First-principles data

| crystal | case | functional | remark | result |
|---|---|---|---|---|
| amorphous HfSiO4 | reaction Si-O + CH3OH → Si-OCH3 + H-O of one molecule with one Si-O bond, lowest found in a search over such bonds | PBE0-D3(BJ) on r2SCAN+rVV10 geometries | the same calculation in r2SCAN+rVV10 missed its lab check on reaction energies; a learned potential made the glass; the search is unsure in glasses with a metal | reaction energy (from the free gas and the empty glass, negative if favourable) -0.93 eV |
| SiH₃N(CH₃)₂* dissociation into SiH₂N(CH₃)₂* and H* on Si-terminated TaSi₂(101̄2) with 7.9 preadsorbed Br atoms per nm² | in-plane cell area 1.53 nm² | rev-vdW-DF2 | this method missed its lab check on clean surfaces' barriers; the surface itself rearranges; an adsorbed state may be short-lived; it may split as it lands; the layer has a lower arrangement that the search missed; the layer rearranges into a higher form than its reference, and a lower one may exist; may include a further rebuilding of the surface | activation barrier from the adsorbed reactant 1.27 eV |
| reaction MoCp2Cl2* → Mo(cyclo[CCHCHCHCH])CpCl2* + H* on Mo(110) precovered with 14.3 Al per nm² | in-plane cell area 1.75 nm² | rev-vdW-DF2 | this method missed its lab check on clean surfaces' barriers; it binds differently on the clean surface | energy of the transition state less that on the clean surface, both relative to the gas 1.41 eV |
| amorphous Ga-Zn mixed oxide with a molar Ga-to-Zn ratio of 5:1 | Ga atom (bonded to 5 O at 1.89 to 2.08 Å), defect-free, melt-quenched sample 8 | r²SCAN | such values missed their lab check; a learned potential made the glass | quadrupole coupling C_Q of ⁷¹Ga 18.7 MHz; field-gradient asymmetry η 0.66 |